DFT results

When a Ga atom (bonded to 4 O at 1.81 to 1.87 Å) in amorphous InGaZnO4 of low density (4.75 g/cm³) (defect-free, quenched sample 4) is calculated with HSE06 on r2SCAN geometries (remark: such values missed their lab check; a learned potential made the glass), the quadrupole coupling C_Q of ⁷¹Ga is -19.6 MHz.